| compound | space group | system | theory | remark | result | expt. |
|---|---|---|---|---|---|---|
| MoAl12 | Im-3 | +1.5% shear strain between [110] and [001] | DFT (PBEsol) | - | mean distance to the nearest neighbour 2.715 Å; shortest distance from Mo to its first shell of neighbours 2.706 Å; longest distance from Mo to its first shell of neighbours 2.726 Å | - |
| B2NP | R3m | - | PET-MAD-S 1.6 (machine-learned potential) | - | lowest optical phonon at the zone centre (negative if imaginary) 307.3 cm⁻¹ | - |
| Bi2RuFeO6 | Pmm2 | - | PBE+U | doubtful | density of states within about 0.2 eV of the Fermi level 0.300 states/eV per atom; spin polarisation near the Fermi level -13.84 %; largest spin moment on one atom 3.975 μB | - |
| HfZr₃Si₃Ge | Pm, no. 6 | - | MACE-MPA-0 (machine-learned potential) | - | formation energy -0.9 eV per atom | - |
| ordered Hf₀.₅Zr₀.₅N | P6̄m2, no. 187 | - | PET-OMAD-S (machine-learned potential) | - | volume 12 Å³ per atom | - |
| Ta₂W₂Se₅Te₃ | P3m1, no. 156 | -2.25% biaxial strain in the (0001) plane | PBE+D3(BJ) | doubtful: the average over energy may be far from the value at the Fermi level itself, and can even change the other way | density of states within about 0.4 eV of the Fermi level 0.448 states/eV per atom | - |
| ordered Ge₀.₇₅Si₀.₂₅ | C2/m, no. 12 | -1.6% biaxial strain in the (100) plane | DFT (PBEsol) | - | longest distance from Ge to its first shell of neighbours 2.447 Å; strain normal to the (100) plane 0.680 % | - |
| InGaO₃ | R3m, no. 160 | on the lattice of InAlO3 | vdW-DF-C09 | doubtful | density of states within about 0.2 eV of the Fermi level 0.171 states/eV per atom | - |
| Ba2ScTaO6 | P4/mmm | +1% biaxial strain in the (110) plane | PET-OMat-S (machine-learned potential) | - | energy relative to the unstrained cell 2.453 meV/atom; mean in-plane stress, positive in tension 2.678 GPa | - |
| Ga₂AlAs₃ | P3m1, no. 156 | +0.8% biaxial strain in the (0001) plane | PET-OMAD-S+D3(BJ) (machine-learned potential) | - | volume 22 Å³ per atom | - |
| ordered Si₀.₂₅Ge₀.₇₅C | P4̄3m, no. 215 | +2% uniaxial strain along [001], other dimensions held | GFN1-xTB (tight binding) | - | mean electron effective mass 0.54 electron masses | - |
| rhombohedral BFO | R3c, no. 161 | +3.6% biaxial strain in the (0001) plane, other dimensions held | DFT (PBEsol) | - | largest spin moment on one atom 3.519 μB; energy relative to the unstrained cell 32.04 meV/atom; mean in-plane stress, positive in tension 10.70 GPa; hole mass (harmonic mean over directions) 3.720 m_e | unstrained BiFeO3 (R3c): ordered moment = 3.75 μB (for Fe) |
| CdZn₃S₂Se₂ | Cmm2, no. 35 | - | SevenNet-0+D3(BJ) (machine-learned potential) | - | volume 22 Å³ per atom | - |
| ZrTa | Cmmm, no. 65 | - | RPBE | - | transverse speed of sound in a polycrystal 1.720 km/s; elastic Debye temperature 211.0 K | - |
| ordered In₀.₅Al₀.₅N | P3m1, no. 156 | - | DFT (PBE) | - | volume 13 Å³ per atom | - |
| Ba₂ScNbO₆ | Pmm2, no. 25 | -1.2% biaxial strain in the (010) plane | r2SCAN meta-GGA | - | hole mass (harmonic mean over directions) 1.653 m_e; energy relative to the unstrained cell 4.076 meV/atom; mean in-plane stress, positive in tension -3.613 GPa | - |
| HfZr3S8 | Pmm2 | - | r2SCAN meta-GGA | - | calculated smallest direct gap 1.244 eV | - |
| ZnGeO₂ | P4mm, no. 99 | - | HSE06@PBE | - | calculated band gap 1.7 eV | - |
| PtPdSi₂ | Pmn2₁, no. 31 | +1.6% biaxial strain in the (001) plane, other dimensions held | PET-OMat-S (machine-learned potential) | - | energy relative to the unstrained cell 8.292 meV/atom; mean in-plane stress, positive in tension 5.229 GPa | - |
| Li₂PdAl | F4̄3m, no. 216 | - | PET-MAD-S 1.6 (machine-learned potential) | without LO-TO splitting | highest zone-center phonon frequency 434 cm⁻¹ | - |
| ordered Mg₀.₅Cd₀.₅S | P3m1, no. 156 | +1% uniaxial strain along [1-100] | DFT (PBE) | - | lattice constant a 4.149 Å; lattice constant c 6.657 Å; density 3.385 g/cm³; mean distance to the nearest neighbour 2.495 Å; shortest distance from Cd to its first shell of neighbours 2.551 Å; longest distance from Cd to its first shell of neighbours 2.570 Å | - |
| In4GaPSb4 | Cm | - | MACE-MPA-0 (machine-learned potential) | - | bulk modulus 45 GPa | - |
| Gd₂TiN₃ | Immm, no. 71 | +1% biaxial strain in the (100) plane | DFT (PBEsol) | - | longest distance from Ti to its first shell of neighbours 2.382 Å; strain normal to the (100) plane -0.582 % | - |
| TiSi3C4 | P3m1 | - | GW (G₀W₀@PBE) | - | calculated smallest direct gap 1.740 eV | - |
| WMoS2Te2 | - | sheet, +1% biaxial strain in its plane | HSE06@PBE | - | calculated band gap 1.5 eV | - |
| Ti2HgC2 | P4mm | - | MACE-MPA-0 (machine-learned potential) | - | lowest optical phonon at the zone centre (negative if imaginary) -33.68 cm⁻¹ | - |
| Sc₆VTe₂ | P6̄2m, no. 189 | - | DFT (PBE) | - | density of states within about 0.2 eV of the Fermi level 0.727 states/eV per atom | - |
| Sn₃SeTe₂ | C2/m, no. 12 | - | r2SCAN meta-GGA | - | formation energy -0.3 eV per atom | - |
| Li₄SrSe₂I₂ | P4/mmm, no. 123 | - | PET-OMAD-S (machine-learned potential) | - | lowest optical phonon at the zone centre (negative if imaginary) 22.93 cm⁻¹ | - |
| RuNiAl2 | P4/mmm | +1.2% uniaxial strain along [001] | DFT-LDA | - | lattice constant a 2.938 Å; lattice constant c 5.691 Å; density 7.224 g/cm³; mean distance to the nearest neighbour 2.514 Å; shortest distance from Ni to its first shell of neighbours 2.510 Å; longest distance from Ni to its first shell of neighbours 2.938 Å | - |
| VHfS₂Se₂ | - | atomically thin sheet, +1% biaxial strain in its plane | DFT (PBE) | - | calculated band gap 0.0 eV | - |
| Rb₅AuSb₂ | R3̄m, no. 166 | - | MACE-MPA-0 (machine-learned potential) | - | shear modulus (Hill average) 4.37 GPa; Young's modulus (Hill average) 11.99 GPa; elastic constant C11 25.85 GPa; elastic constant C12 12.59 GPa; elastic constant C13 6.73 GPa; elastic constant C33 38.68 GPa | - |